Formula; Space group; System; Theory; Remark; Result
Mg3La3Pt2Ag; P-62m; -; PET-OMat-S (machine-learned potential); -; lowest q = 0 optical phonon frequency ν_opt (minus sign if imaginary) 61.43 cm-1
PbZnTe₂; Amm2, no. 38; -; r2SCAN+rVV10; doubtful; average electron speed at the Fermi level 4.922 10⁵ m/s
La₂NSF; C2/m, no. 12; -; r2SCAN; -; theoretical band-gap energy 2.38 eV
Na2PdI6; R-3; -; optB88-vdW; -; atomic volume 34.7 Å^3/atom
InGa3Al4N8; P3m1; at 12 GPa; HSE06; -; "unit-cell edge length a 3.122 Å; c 20.36 Å; mass density 5.255 g/cm^3; mean nearest-neighbour distance 1.882 Å; minimum distance from N to its nearest neighbors 1.835 Å; longest N–X distance (X = first-shell neighbor) 2.026 Å"
CoPtPd₅; R3m, no. 160; -; MACE-MPA-0 (machine-learned potential); -; incompressibility 172 GPa
SnTaSTe3; P3m1; -; r2SCAN+D3(BJ); -; atomic volume 28.0 Å^3/atom
WPd4; R-3m; -; LDA; -; DOS within ~0.2 eV of EF 1.133 states/eV per atom
BiMoN₃; Ama2, no. 40; -; rSCAN; -; me* 0.42 m0
LiLa₂FeO₆; R-3, no. 148; -0.75% uniaxial strain along [0001]; WC; not the ground state; maximum site-projected spin moment 2.280 Bohr magnetons
UPtGa; P-62m, no. 189; -; HSE06; -; formation energy from the elements -1.12 eV/atom
SrPbMgH6; P3m1; -; PET-MAD-S 1.6 (machine-learned potential); -; lowest q = 0 optical phonon frequency ν_opt (minus sign if imaginary) -191.5 cm-1
BaSiOSe₂; P2₁2₁2₁, no. 19; -; HSE06; -; formation energy from the elements -2.01 eV/atom
C₂H₆Cu; P2₁/c, no. 14; -; PET-OMat-S (machine-learned potential); doubtful: it includes the strain energy of another functional's geometry; formation energy from the elements 0.12 eV/atom
FeSnPb; Ima2; spins ferromagnetic; BLYP; -; magnetic moment per atom 0.73 μ_B/atom
Fe₂Au₅Si; Pbam, no. 55; -; MS0; not the ground state; theoretical band-gap energy 0.00 eV